Compound  Space group  System  Functional  Remark  Result
PtIrGeSi  No. 99  -  PBEsol  -  calculated density 13.83 g/cm^3; mean nearest-neighbor separation 2.475 angstrom; unit-cell parameter a 3.402 angstrom; lattice parameter c 5.061 angstrom; ⟨d_NN⟩ (Ir site, 6-fold coordination) 2.525 angstrom
BaSrTiSnO6  No. 216  -  MACE-MPA-0 (machine-learned potential)  -  bulk modulus 150 GPa
tungsten molybdenum oxide (WMoO6)  No. 11  -  rVV10  -  m_h* (harmonic average over directions) 1.767 m_e; modulus of rigidity (Hill average) 48.40 GPa; Young's modulus (Voigt–Reuss–Hill average) 116.2 GPa
indium aluminum nitride (InAl7N8)  No. 156  biaxially strained by -1% in the (10-10) plane  MACE-MPA-0+D3(BJ) (machine-learned potential)  -  cell volume per atom 10.8 Å³/atom
CdCo3O4  P-4m2  -  PBE  not the ground state; doubtful  D(E) averaged from about 0.2 eV below to about 0.2 eV above E_F 0.734 states/eV per atom; spin polarisation of the electronic states near the Fermi level -60.19 %
scandium gallium nitride (ScGaN2)  No. 166  lattice parameters set to ScAlN2 values  PBEsol  -  m_h* (harmonic average over directions) 0.601 m_e
InGaPAs  No. 115  -  LAK  -  m_h* (harmonic average over directions) 0.162 m_e
strontium calcium nickel fluoride (Sr2Ca2Ni3F14)  No. 189  -  PBE+U  -  unit-cell parameter a 6.764 angstrom; lattice parameter c 6.971 angstrom
silver bismuth fluoride (AgBiF4)  No. 65  -  PET-MAD-S 1.6 (machine-learned potential)  -  cell volume per atom 18.1 Å³/atom
Si3C2Ge  P3m1  -  r2SCAN+rVV10+SOC  -  D(E) averaged from about 0.4 eV below to about 0.4 eV above E_F 0.159 states/eV per atom
carbon (C)  -  freestanding sheet, +2% in-plane uniaxial strain perpendicular to the shortest lattice vector  PBEsol  doubtful; without LO-TO splitting  highest optical phonon frequency at Γ 1557 cm⁻¹
In2SbCl  No. 31  -2% [010] uniaxial strain  PET-OMat-S (machine-learned potential)  -  cell volume per atom 31.0 Å³/atom
niobium vanadium oxide (Nb3VO8)  No. 21  -  SevenNet-0 (machine-learned potential)  doubtful: it relaxed to a cell whose proportions differ from the given one's by over 8%; without LO-TO splitting  highest optical phonon frequency at Γ 595 cm⁻¹
sudburyite (palladium antimonide)  No. 194  -  PET-OMat-S (machine-learned potential)  -  E_form -0.42 eV per atom
bismuth scandate (BiScO3)  No. 160  external pressure of 5 GPa  AM05  doubtful: it includes the strain energy of another functional's geometry  H − H(R3c) 58.69 meV atom⁻¹
Nb3ReS4Se4  P3m1  at 4 GPa  PBE+D3(BJ)  -  cell volume per atom 18.2 Å³/atom
titanium tungsten carbide (TiWC)  No. 156  -  PBEsol  -  θ_D from elastic constants 485.9 K
intermetallic Au4In3Sn  No. 25  -3.6% [001] uniaxial strain  PBE  -  cell volume per atom 22.0 Å³/atom
NbWSe4  P-3m1  -  GFN1-xTB (tight binding)  -  cell volume per atom 18.3 Å³/atom
chalcopyrite magnesium germanium arsenide  -  lattice parameters set to MgSiAs2 values  PBEsol  -  bulk modulus 70 GPa
indium vanadium nitride (In3V3N8)  No. 6  -  LDA  -  conduction-band effective mass 1.32 m_e
ruthenium cobalt silicide (RuCo3Si8)  No. 166  biaxially strained by +2.4% in the (0001) plane  r2SCAN  -  cell volume per atom 13.4 Å³/atom
Sn3GeO4  No. 8  -1% [001] uniaxial strain  rev-vdW-DF2  -  E(ε) − E(0) 0.317 meV atom⁻¹; uniaxial stress (tension positive) -0.353 GPa
alpha-MgCl2  R-3m  -  PBE+D3(BJ)  -  modulus of rigidity (Hill average) 13.02 GPa; Young's modulus (Voigt–Reuss–Hill average) 32.78 GPa; single-crystal elastic constant C11 72.99 GPa; single-crystal elastic constant C12 18.58 GPa; single-crystal elastic constant C13 7.58 GPa
lithium cadmium carbide (LiCdC12)  No. 191  -  PBE  doubtful  cell volume per atom 14.0 Å³/atom
zirconium tin sulfide (ZrSnS4)  No. 10  -  PET-MAD-S 1.6+D3(BJ) (machine-learned potential)  -  modulus of rigidity (Hill average) 21.67 GPa; Young's modulus (Voigt–Reuss–Hill average) 53.99 GPa; polycrystalline Poisson's ratio ν (Hill average) 0.246
dicesium trisulfide (Cs2S3)  No. 36  -  HSE06@PBE  -  theoretical minimum vertical band gap 2.453 eV
potassium lutetium sulfide (KLuS2)  No. 166  +3% (10-10) biaxial strain, out-of-plane dimension fixed  r2SCAN  -  lowest zone-centre optic mode frequency (negative when imaginary) 82.81 cm⁻¹; average high-frequency dielectric constant 4.396; long-wavelength refractive index n_∞ averaged over polarisation directions 2.097
intermetallic Ta3NbCo8  No. 160  -  PET-OMat-S (machine-learned potential)  -  single-crystal elastic constant C44 107.8 GPa; polycrystalline Poisson's ratio ν (Hill average) 0.270; longitudinal acoustic velocity (polycrystalline average) 5.492 km/s; isotropic aggregate V_S 3.081 km/s; θ_D from elastic constants 438.3 K
PdCo2P2O8  No. 14  -  r2SCAN  -  largest local magnetic moment (spin contribution) 2.750 μ_B
ZrPt3S4Se4  P2/m  -  rVV10  without LO-TO splitting  highest optical phonon frequency at Γ 323 cm⁻¹
hafnium zirconium oxide (HfZr3O8)  No. 121  +0.5% [110] uniaxial strain  PBEsol  -  strain averaged over the two transverse directions -0.171 %